Simulation summary

## Ti7MoN8(100) surface [Fm-3m]
r²SCAN results
r2SCAN molecular adsorption energy of H2O: -0.73 eV

## Rh4GeB(001) surface [Pnma]
r²SCAN results
r2SCAN molecular adsorption energy of H2O: -0.63 eV

## NiCu31Ge4 [Pm], (001) surface
r²SCAN results
r2SCAN molecular adsorption energy of H2O: -0.59 eV

## CuNiO2 [R-3m], (01-12) surface
r²SCAN results
r2SCAN molecular adsorption energy of H2O: -0.59 eV

## Zr16N17(0001) surface [P-3m1]
r²SCAN results
r2SCAN molecular adsorption energy of H2O: -0.33 eV